Task: estimate the PBEsol result for the band of the symmetric stretch of H bonded to Ge and Si (one mode per cell) at the reacting site after the step Ge2H6(g) → Ge2H5* + H* (at neighbouring atoms of two dimers in one row (bare Si and bare Si)) on clean (2 × 1) Si(001) surface (2.4 nm² cell) (remark: the product may have lower forms).
Answer: band position (harmonic approximation) 918 cm-1

Task: estimate the rev-vdW-DF2 result for the band of the torsion of OH bonded to Si (one mode per cell) at the reacting site after the step O-H* + SiMe2(NMe2)2 → O-SiMe2(NMe2)* + HNMe2 on OH-terminated α-cristobalite SiO<sub>2</sub>(101) with 4.9 single Si-OH groups per nm² (1.6 nm² cell) (remark: such values missed their lab check in r2SCAN+rVV10; the product may have lower forms).
Answer: band position (harmonic approximation) 1049 cm-1